DFT results

| compound | space group | case | method | remark | WF [eV] |
|---|---|---|---|---|---|
| Ta2W2TiC5 | I4/mmm | (110) surface, 8.8 Å film | PBEsol | - | 3.91 |
| B₃N₂As (100) surface | C2/m | t_film = 5.4 Å | LDA | - | 5.32 |
| NbSiC₂ (11-20) surface | P6₃mc | t_film = 8.0 Å | PBEsol | - | 3.86 |
| GeSb (001) surface | Fm-3m | t_film = 5.7 Å | optB88-vdW | - | 4.72 |
| CrCS (100) surface | Pmn2₁ | t_film = 7.2 Å | PBEsol | doubtful | 4.88 |
| Zn₂PBr | R3m | sheet, 4-layer | BLYP+D3 | doubtful | 3.81 |
| Li₂AgAl (110) surface | F-43m | t_film = 4.4 Å | PBEsol | - | 3.39 |
| Ir₂P (111) surface | Fm-3m | t_film = 16.1 Å | LDA | - | 4.71 |
| rock-salt YAs (001) surface | Fm-3m | t_film = 14.6 Å | PBEsol | - | 4.30 |
| NiPt | - | (110) film, approximately 8 Å thick, {100} in cubic notation, with gold replacing the outermost platinum | PBE | - | 5.13 |
| ordered PtGe₀.₅Si₀.₅ | - | (010) film, ~12 Å thick, indexed on the ordered crystal's axes, outermost Ge replaced by Sn | PBEsol | - | 4.52 |
| TiWN (11-20) surface | P3m1 | t_film = 7.5 Å | PBE | - | 3.62 |